DFT results

Within optB86b-vdW on r²SCAN geometries, migration of the Sn interstitial in ZrSi2 (zirconium disilicide) (space group Cmcm) (lattice parameters ordered b > a > c) (remark: not checked against measurements) is found to have a barrier to migration parallel to the (010) plane of 1.99 eV, a barrier to long-range 3D migration of 2.77 eV and a transition-state solution energy of Sn, highest saddle, vs. elemental bulk Sn of 5.91 eV.

In diffusion by exchange with a vacancy in RuSi (ruthenium monosilicide) (space group Pm-3m) (replacing ruthenium, with a ruthenium-site vacancy as its partner) was studied in RPBE on r²SCAN geometries (remark: not checked against measurements; activation energies built on it missed their lab check), where its barrier to long-range 3D migration equals 3.13 eV and its energy of the highest solute–vacancy exchange transition state above the lowest-energy solute–vacancy pair equals 3.13 eV.

Within RPBE on r²SCAN geometries, Zn migration by the vacancy mechanism in MoP (space group P-6m2) (on Mo's site, paired with a vacancy of Mo) (remark: not checked against measurements; a structure wasn't relaxed in its final electronic state; a saddle isn't fully relaxed; activation energies built on it missed their lab check) is found to have a barrier to migration parallel to the (001) plane of 3.66 eV, an upper bound on the 3D migration barrier of 5.16 eV and an energy of the highest solute–vacancy exchange transition state above the lowest-energy solute–vacancy pair of 3.66 eV.

Within optB86b-vdW on r²SCAN geometries, migration of the Ir interstitial in TiC (titanium carbide) (space group Fm-3m) (remark: not checked against measurements) is found to have a barrier to long-range 3D migration of 1.51 eV and a transition-state solution energy of Ir, highest saddle, vs. elemental bulk Ir of 9.25 eV.

diffusion of the pair of substitutional Si and a vacancy on Rh sites along the Σ5 (310)[001] symmetric tilt grain boundary in CsCl-type RhAl was studied in PBEsol (remark: not checked against measurements; a path might leave an antisite behind), where its ΔE_m ([1-30]) equals 4.75 eV, its lowest-direction migration energy relative to bulk equals -1.96 eV and its migration barrier in the easiest direction minus the bulk's, plus the segregation energy equals -4.43 eV.

Fe diffusion by exchange with a vacancy in TiAlN2 (space group I41/amd) (atomically ordered alloy, impurity substituting for nitrogen and paired with a vacant nitrogen site) was studied in RPBE on r²SCAN geometries (remark: not checked against measurements; a lower path may be missing; activation energies built on it missed their lab check), where its barrier to long-range 3D migration equals 3.02 eV and its energy of the highest solute–vacancy exchange transition state above the lowest-energy solute–vacancy pair equals 3.02 eV.

Within RPBE on r²SCAN geometries, Be diffusion by exchange with a vacancy in ZrN (zirconium nitride) (space group Fm-3m) (replacing zirconium, with a zirconium-site vacancy as its partner) (remark: not checked against measurements; activation energies built on it missed their lab check) is found to have a barrier to long-range 3D migration of 2.97 eV and an energy of the highest solute–vacancy exchange transition state above the lowest-energy solute–vacancy pair of 0.75 eV.

Migration of the W interstitial in V2AlC (vanadium aluminum carbide) (space group P63/mmc) was studied in HSE06 on r²SCAN geometries (remark: not checked against measurements; a structure wasn't relaxed in its final electronic state; a hybrid on so coarse a k-mesh is unreliable in a metal), where its barrier to migration parallel to the (001) plane equals 1.35 eV.